| Compound | Space group | Theory | Volume [Å³/atom] |
|---|---|---|---|
| NiKCsCl<sub>5</sub> | Imm2, orthorhombic | optPBE-vdW | 30 |
| La2CuSi2 | C2/m | PET-OMAD-S (machine-learned potential) | 22 |